DFT results

| Crystal | Space group | System | Theory | Remark | Principal ¹¹⁵In hyperfine coupling constant of smallest magnitude [MHz] | ¹¹⁵In A-tensor principal component (middle in magnitude) [MHz] | Largest-magnitude principal value of the ¹¹⁵In hyperfine tensor [MHz] |
|---|---|---|---|---|---|---|---|
| bixbyite In2O3 | Ia-3 | Mg on In's site next to Ti on In's site, charge +1, spin 1/2, on the In site with 6 O at a mean 2.18 Å and the In site with 6 O at a mean 2.19 Å, about C1 symmetry, nucleus: In with 6 O at 2.15 to 2.32 Å, 3.65 Å from the atom with the most spin | hybrid DFT (HSE06) | a lower, rearranged state exists; the isotropic part lacks core polarization | -20.3 | -20.5 | -22.8 |